When melt-quenched amorphous Ta₀.₆₄Ti₀.₃₆Ox is calculated with r2SCAN meta-GGA (remark: a learned potential made the glass), the static dielectric constant is 22.774.

We ran r²SCAN+rVV10 on melt-quenched amorphous Zr₀.₅₂Hf₀.₂₅La₀.₂₃Ox (remark: a learned potential made the glass; this method failed its lab check; its conductivities tend to be low) and found that its Allen-Feldman thermal conductivity (100 K) is 0.428 W/(m K), its Allen-Feldman thermal conductivity (150 K) is 0.597 W/(m K), its Allen-Feldman thermal conductivity (200 K) is 0.717 W/(m K), its Allen-Feldman thermal conductivity (250 K) is 0.800 W/(m K), its Allen-Feldman thermal conductivity (400 K) is 0.928 W/(m K) and its Allen-Feldman thermal conductivity (500 K) is 0.966 W/(m K).

We ran r²SCAN+rVV10 on melt-quenched amorphous Ge–As–S (22 at.% Ge, 41 at.% As and 37 at.% S) (remark: a learned potential made the glass) and found that its harmonic heat capacity (500 K) is 0.412 J/(g K) and its harmonic heat capacity (600 K) is 0.416 J/(g K).

We ran r²SCAN+rVV10 on melt-quenched amorphous Ta₀.₄₇Bi₀.₁₉Hf₀.₁₈Ti₀.₁₆Ox (remark: a learned potential made the glass; this method failed its lab check; its conductivities tend to be low) and found that its Allen-Feldman thermal conductivity (600 K) is 0.814 W/(m K).

When melt-quenched amorphous tin gallium indium oxide (Sn₀.₄₅Ga₀.₃₇In₀.₁₈O₁.₇₂₅) is calculated with r2SCAN meta-GGA (remark: a learned potential made the glass), the static dielectric constant is 13.784.

We ran r²SCAN+rVV10 on amorphous Si91Ca9 oxynitride with 12% N (remark: a learned potential made the glass; the cells have voids) and found that its density is 2.46 g/cm³.

When melt-quenched amorphous Si-Mg-O-N (cation ratio Si:Mg = 90:10, N/(N+O) = 0.25) is calculated with r²SCAN+rVV10 (remark: a learned potential made the glass), the harmonic heat capacity (100 K) is 0.237 J/(g K), the harmonic heat capacity (150 K) is 0.392 J/(g K), the harmonic heat capacity (200 K) is 0.525 J/(g K), the harmonic heat capacity (250 K) is 0.639 J/(g K), the harmonic heat capacity (300 K) is 0.734 J/(g K) and the harmonic heat capacity (400 K) is 0.878 J/(g K).

When melt-quenched amorphous Si₀.₇P₀.₁₆Mg₀.₁₄Ox is calculated with r²SCAN+rVV10 (remark: a learned potential made the glass), the harmonic heat capacity (100 K) is 0.271 J/(g K), the harmonic heat capacity (150 K) is 0.425 J/(g K), the harmonic heat capacity (200 K) is 0.553 J/(g K), the harmonic heat capacity (250 K) is 0.660 J/(g K), the harmonic heat capacity (300 K) is 0.749 J/(g K) and the harmonic heat capacity (400 K) is 0.885 J/(g K).

When melt-quenched amorphous indium zinc tin oxide (In₀.₃₉Zn₀.₃₂Sn₀.₂₉O₁.₄₈₅) is calculated with r²SCAN+rVV10 (remark: a learned potential made the glass), the harmonic heat capacity (100 K) is 0.177 J/(g K), the harmonic heat capacity (150 K) is 0.257 J/(g K), the harmonic heat capacity (200 K) is 0.317 J/(g K), the harmonic heat capacity (250 K) is 0.362 J/(g K), the harmonic heat capacity (300 K) is 0.393 J/(g K) and the harmonic heat capacity (400 K) is 0.432 J/(g K).

When melt-quenched amorphous SiBH (atomic ratio Si:B:H = 62:16:22, 1.981 g/cm3) is calculated with r²SCAN+rVV10 (remark: a learned potential made the glass), the pressure is -1.8 GPa.

When Sn on Si's site in amorphous SiO2 (mean over sites) is calculated with HSE06 hybrid DFT (remark: this method missed its lab check; a learned potential made the glass; HSE06 spreads holes too much in silica), the vertical level above valence band (charge -2 to -1) is 4.30 eV and the vertical level below conduction band (charge -2 to -1) is 3.20 eV.

When amorphous C54Si22N14O10 at 2.592 g/cm³ is calculated with r²SCAN+rVV10 (remark: a learned potential made the glass; this method failed its lab check; its conductivities tend to be low), the Allen-Feldman thermal conductivity at 300 K is 1.27 W/(m K) and the thermal diffusivity at 300 K is 0.662 mm²/s.